Simulation summary

1. GaPtV(110) slab (space group I4mm), 9.8 Å slab: DFT-PBEsol surface energy 2.0 J/m²
2. VRbBr3 (space group P6_3/mmc): DFT (LDA) (remark: doubtful: the moment doesn't fit the electron count, so bands are partly filled on this k-mesh) largest spin moment on one atom 2.341 μB [experiment: ordered moment = 1.53 μB (for V, neutron diffraction)]